Q: What does r2SCAN give for CuCr3Se5 (Pna21) (remark: the magnetic order is undecided)?
A: The maximum local magnetic moment is 3.03 μB, the saturation magnetic polarisation J_s is 0.59 T, the magnitude of the spin polarisation of the Fermi-level density of states is 99 % and the energetic preference for ferromagnetism over the lowest-lying alternative ordering is 0.5 meV per magnetic atom.

Q: What does r2SCAN give for MnNi3Al4 (R-3m)?
A: The maximum local magnetic moment is 3.52 μB, the saturation magnetic polarisation J_s is 0.00 T, the magnitude of the spin polarisation of the Fermi-level density of states is 0.00 % and the energetic preference for ferromagnetism over the lowest-lying alternative ordering is -17 meV per magnetic atom.